Simulation summary

r2SCAN gives K2Cd2SnTe4 (space group #12) a cell volume per atom of 35.3 Å^3/atom. r2SCAN predicts that Mg6ZrO8 (space group #225) has a cell volume per atom of 10.5 Å^3/atom.